Simulation summary

We ran PBEsol on rescaled r2SCAN geometries on interstitial Ar in IrO2 (space group P42/mnm) (under 1 bar of Ar, if no compound forms) (remark: not checked against measurements) and found that its log10 of the argon solubility (atoms per host atom) at 100 °C is -124.7, its log10 of the argon solubility (atoms per host atom) at 400 °C is -72.4 and its log10 of the argon solubility (atoms per host atom) at 800 °C is -48.2.

When interstitial Ar (Ar_i) in Mo3Al (space group #223) (under 1 bar of Ar, if no compound forms) is calculated with RPBE on rescaled r2SCAN geometries (remark: not checked against measurements), the log10 of the argon solubility (atoms per host atom) at 100 °C is -177.2, the log10 of the argon solubility (atoms per host atom) at 400 °C is -101.4 and the log10 of the argon solubility (atoms per host atom) at 800 °C is -66.2.